Simulation summary

Ge5C3 in P-43m, #215
functional: PET-OMat-S (machine-learned potential)
volume: 15 Å^3/atom